Calculated properties

HSE06 gives the complex formed by W on the Hf site and Sn on the Hf site in monoclinic hafnium oxide (space group P21/c, no. 14) (charge -1, spin 1/2, about C1 symmetry, nucleus: O with 3 Hf at 2.12 to 2.19 Å and 1 Sn at 2.33 Å, 5.57 Å from the atom with the most spin) (remark: this charge is never the stable one; may be spin-contaminated) a ¹⁷O Fermi contact term of 96.7 MHz, a ¹⁷O anisotropic HFCC A_aniso (A∥ = A_iso + 2A_aniso) of 10.9 MHz, a ¹⁷O quadrupolar coupling constant CQ of -0.75 MHz, an asymmetry parameter of the electric-field-gradient (EFG) tensor of 0.30, a site spin magnetisation (Voronoi-cell integration) of -0.087 electrons and a site-projected net spin of s character (PAW sphere) of -0.011 electrons.